Compound, Symmetry, System, Theory, Result
AgIn2AsTe2, No. 9, -, r2SCAN+rVV10, shear elastic modulus 17 GPa; tensile modulus 45 GPa
La6In2O, No. 225, -, isotropic Eliashberg theory in PBEsol, Tc (isotropic Migdal–Eliashberg) 6.0 K
SiTeS, P21/c, "temperature: 300, mass of: Si, mass: 127.6", "Boltzmann equation in r2SCAN+rVV10, with Si's mass set to 127.6", "directionally averaged κL at room temperature from the r2SCAN phonon BTE with one element's mass altered 1.61 W m⁻¹ K⁻¹; lattice thermal conductivity along the most conductive direction at room temperature (BTE, r2SCAN, atomic mass of one element changed) 2.70 W m⁻¹ K⁻¹; r2SCAN BTE phonon thermal conductivity κph in the direction of poorest heat conduction at room temperature, with one element assigned a different mass 0.71 W m⁻¹ K⁻¹; ratio of maximum to minimum directional lattice thermal conductivity at room temperature from the Boltzmann transport equation with r2SCAN and an altered atomic mass for one element 3.82; direction-averaged κL at room temperature without isotope scattering (r2SCAN phonon BTE, modified atomic mass for one element) 1.64 W m⁻¹ K⁻¹; mean fractional linewidth ⟨Γ/ω⟩ at room temperature from the phonon BTE (r2SCAN, one element assigned a different mass) 1.56 %"
B2 GdAu, -, (110) surface plane, DFT (r2SCAN), γ_surf 1.0 J m⁻²